{"formula": "Hf7WO16 (hafnium tungsten oxide)", "sg": "P1", "case": "(010) slab", "xc": "r2SCAN", "remark": "may be polar", "surface energy [J/m2]": 1.49}
{"formula": "La8Ti7Sb8SiO48", "sg": "P312", "case": "(10-10) slab", "xc": "r2SCAN", "remark": "may be polar", "surface energy [J/m2]": 1.51}
{"formula": "Hf5TiN5 (hafnium titanium nitride)", "sg": "C2/m", "case": "(010) slab", "xc": "r2SCAN", "surface energy [J/m2]": 1.63}
{"formula": "antifluorite Li2Se", "case": "(110) slab", "xc": "r²SCAN+rVV10", "surface energy [J/m2]": 0.55}
{"formula": "intermetallic Hf2Pt3", "sg": "I4/mmm", "case": "(112) slab", "xc": "r²SCAN+rVV10", "surface energy [J/m2]": 2.16}
{"formula": "As4Te4", "sg": "P21/c", "case": "(001) slab", "xc": "r²SCAN+rVV10", "surface energy [J/m2]": 0.25}
{"formula": "D019 WCo3", "sg": "P63/mmc", "case": "(0001) surface", "xc": "r2SCAN", "surface energy [J/m2]": 2.81}
{"formula": "Hf2ZrSi2 (hafnium zirconium silicide)", "sg": "P4/mbm", "case": "(100) slab", "xc": "r2SCAN", "surface energy [J/m2]": 2.27}
{"formula": "AuCu3-type PrSn3", "case": "(111) slab", "xc": "LDA", "surface energy [J/m2]": 0.63}
{"formula": "TaNiSi (tantalum nickel silicide)", "sg": "Pnma", "case": "(210) slab, treated as non-magnetic", "xc": "r2SCAN", "surface energy [J/m2]": 2.40}
{"formula": "Ta3NbC4 (tantalum niobium carbide)", "sg": "Cmmm", "case": "(010) slab", "xc": "r2SCAN", "surface energy [J/m2]": 1.61}
{"formula": "intermetallic MgZnSn", "sg": "P63mc", "case": "(0001) slab", "xc": "r2SCAN", "surface energy [J/m2]": 0.68}
{"formula": "BaAl2Te2Se2", "sg": "Cccm", "case": "(010) slab", "xc": "r2SCAN", "surface energy [J/m2]": 0.30}
{"formula": "intermetallic ZrRhZn", "sg": "Cmcm", "case": "(001) slab", "xc": "r2SCAN", "surface energy [J/m2]": 1.78}
{"formula": "Zn3BeO4 (zinc beryllium oxide)", "sg": "I-42m", "case": "(110) slab", "xc": "r²SCAN+rVV10", "surface energy [J/m2]": 1.43}
{"formula": "CoNiSi4", "sg": "P4/mmm", "case": "(100) surface, no spin", "xc": "LDA", "surface energy [J/m2]": 1.90}